Computed values

Fm-3m VN(100) on P4/nmm ThOS(001) by r²SCAN+rVV10 (remark: this method failed a lab check: work of separation) => work of separation 0.808 J/m²
P21/c Ca3WO6(001) on I-42d CuGaS2(101) by r²SCAN+rVV10 with HSE06 band edges => valence offset (film less substrate) -2.64 eV, conduction offset (film less substrate) -0.200 eV
Pb(111) on top of InSe(0001) (P$\bar{6}$m2) by r²SCAN+rVV10 => shortest distance across 3.45 Å, interface dipole -0.513 eV
F-43m CuI(110) on Fm-3m BaTe(100), fit 2 by r²SCAN+rVV10 with HSE06 band edges => valence offset (film less substrate) 0.322 eV, conduction offset (film less substrate) 0.834 eV
P21/c Ba2TiO4(10-1) on F-43m CdSe(110) by r²SCAN+rVV10 => work of separation 0.802 J/m², shortest distance across 2.23 Å, interface dipole -2.27 eV
I4/mcm SrS2(112) on P-4m2 InGaP2(001) [zincblende (100)] by r²SCAN+rVV10 => work of separation 0.920 J/m², shortest distance across 2.30 Å, interface dipole -1.17 eV
Sc$_{2}$Fe$_{3}$Si [P6$_{3}$/mmc, #194] by DFT (r2SCAN) => formation energy -0.43 eV/atom
Re(0001) on top of PdF$_{4}$(100) by r²SCAN+rVV10 => shortest distance across 1.88 Å, interface dipole -4.59 eV
GaSb(110) on top of AlSb(110) by r²SCAN+rVV10 => work of separation 1.44 J/m², shortest distance across 2.65 Å, interface dipole 0.0342 eV
amorphous Al0.5P0.5O1.71N0.19 on GaN by dielectric-dependent PBE0 (remark: a learned potential made the glass) => calculated insulator gap 8.53 eV
HoHg(100) on top of BaTe(100) by r²SCAN+rVV10 => shortest distance across 3.13 Å, interface dipole 0.766 eV
MoSe$_{2}$(0001) with a LaBO$_{3}$(011) overlayer by r²SCAN+rVV10 with HSE06 band edges => valence offset (film less substrate) -0.806 eV, conduction offset (film less substrate) 4.53 eV
I41md NbAs(101) on Fm-3m ZrO2(111) by r²SCAN+rVV10 (remark: this method failed a lab check: work of separation) => work of separation 1.39 J/m²
P-3m1 SnS2(0001) on R-3m Sr3V2O8(0001) by r²SCAN+rVV10 with HSE06 band edges => valence offset (film less substrate) -1.20 eV, conduction offset (film less substrate) -4.15 eV
NbIr(110) on top of hexagonal ZnS(10$\bar{1}$0) [4H polytype] by r²SCAN+rVV10 (remark: this method failed a lab check: work of separation) => work of separation 1.99 J/m²
InOF(011) on top of P(010) by r²SCAN+rVV10 => work of separation 0.335 J/m², shortest distance across 2.69 Å, interface dipole 0.266 eV